Formula  Case  Functional  Remark  Ionization potential [eV]
Sb₂SeTe₂  two-dimensional crystal, -1.5% biaxial strain in its plane  PBEsol  doubtful  4.77
PbO (lead(II) oxide)  two-dimensional crystal, +1% biaxial strain in its plane  PBE  -  4.46
Bi2S3  sheet, -2% biaxial strain in its plane  PBEsol  -  6.29
PtSSe  sheet  PBEsol  doubtful  6.30
GeSe  sheet, on the lattice of GeS  PBE  -  4.18
CaI₂ (calcium iodide)  two-dimensional crystal  rSCAN  -  7.03
Hf₄TiSe₁₀  two-dimensional crystal, +2% biaxial strain in its plane  LAK  -  6.06
TiSSe  two-dimensional crystal  revPBE  -  6.23
PbBr₂ (lead bromide)  two-dimensional crystal, +2.4% biaxial strain in its plane  HSE06@PBE  -  7.47
Pb₂SSe  two-dimensional crystal  HSE06  doubtful  4.69
Bi₂Te₂S  two-dimensional crystal, +4% biaxial strain in its plane  PBE0@PBE  -  6.39
GeSnCl₄  two-dimensional crystal  PBEsol  -  6.94
MoSe₂ (molybdenum diselenide)  two-dimensional crystal  PBE  -  5.30
H2FeO2  sheet, +0.5% biaxial strain in its plane  r2SCAN  -  1.30
MoS2  sheet, +1.5% biaxial strain in its plane  PBE  -  5.82
SnS  sheet  PBE  -  4.48